Simulation summary

- tetragonal ZrO<sub>2</sub> in P42/nmc with Nb at 12.5% of the cation sites and cation vacancies at 3.12% of the cation sites for charge neutrality, zero stress, one Zr<sub>27</sub>Nb<sub>4</sub>O<sub>64</sub> special quasirandom structure (SQS): DFT-PBEsol (remark: the same calculation in r2SCAN+rVV10 missed its lab check) energy relative to the polar Pca21 phase 16.9 meV per formula unit
- a Si dangling bond (backed by one Ge, one O and one Si) with added Br near the interface of HfO2/SiO2 on Si0.75Ge0.25(001) strained to Si, 0.6 Å into the Si0.75Ge0.25 from interface 1, the upper (001) face of Si0.75Ge0.25 against SiO2: DFT-r2SCAN (remark: one site in one model; the site was built around H, so may be tight; a lower structure may be missing; not checked against measurements) passivation reaction energy (negative if exothermic) exchanging atoms with Br2 molecules (Fermi level at mid-gap of Si0.75Ge0.25) -1.98 eV, passivation reaction energy (negative if exothermic) from HBr, releasing 1/2 H2 (Fermi level at mid-gap of Si0.75Ge0.25) -1.44 eV
- alpha-quartz silicon dioxide, arsenic–arsenic complex (AsSi–AsSi), charge +1, spin 1/2, about C1 symmetry, nucleus: Si with 4 O at 1.61 to 1.64 Å, 3.19 Å from the atom with the most spin: PBEsol on HSE06 geometries (remark: this charge is never the stable one) net spin on the atom (in its Voronoi cell) 0.009 electrons
- the gas-phase reaction Mg(NEt2)2 → Mg(NEt2) + NEt2: ωB97M(2)//PBE0-D3(BJ) (remark: not checked against measurements) bond dissociation enthalpy at 298 K 293.8 kJ/mol
- P42/nmc tetragonal ZrO<sub>2</sub>, Ba on 3.12% of cation sites, compensating O vacancies on 1.56% of O sites, coherent with the (001) plane of the polar phase at 0% biaxial strain, in its own most stable orientation, one SQS supercell (Zr<sub>31</sub>BaO<sub>63</sub>): r2SCAN+rVV10 (remark: this method missed its lab check) energy relative to the polar Pca21 film 33.4 meV per formula unit
- C at the asymmetric 52.2° grain boundary (3 -4 0)/(2 -11 10) (Σ75) in CsCl-type RuAl, lowest arrangement found, 3.0 solute atoms per nm²: PBEsol + Landauer transport (remark: the same calculation in r2SCAN missed its lab check on pure metals' clean boundaries; the solute changed the boundary's structure) specific resistance added to the clean boundary's 0.57 fΩ m², specific resistance 1.85 fΩ m², mean electron reflection probability (incident from the (3 -4 0) grain) 71.5 %, mean electron reflection probability (incident from the (2 -11 10) grain) 71.6 %, Landauer conductance per area 0.3878 ×10¹⁵ S/m²
- Ga<sub>2</sub>O<sub>3</sub> (amorphous), Ga atom (with a share of the trapped electrons; neighbours O at 1.86, 1.92 and 1.96 Å; nearest metal Ga at 2.49 Å; 1.59 Å from the defect) at an O vacancy (charge 0; the missing O was bonded to 3 Ga; nearest metals Ga at 1.6 Å, Ga at 1.6 Å, Ga at 1.9 Å, Ga at 3.4 Å and Ga at 3.5 Å): r2SCAN ΔSCF (remark: not checked against measurements; a learned potential made the glass) core-level Ga 2p binding-energy shift (relative to its element's mean in the defect-free film) 0.03 eV
- S interstitial at the asymmetric Σ75 (3 -4 0)/(2 -11 10) grain boundary in bcc Mo (52.2°), MLIP stability rank 3/93 (rank 1 most stable), solute coverage 0.67 atoms/nm²: r2SCAN + Landauer transport (remark: this method missed its lab check on pure metals' clean boundaries) specific resistance added to the clean boundary's 0.041 fΩ m², specific resistance 0.985 fΩ m², mean electron reflection probability (incident from the (3 -4 0) grain) 54.1 %, mean electron reflection probability (incident from the (2 -11 10) grain) 53.4 %, Landauer conductance per area 0.5452 ×10¹⁵ S/m²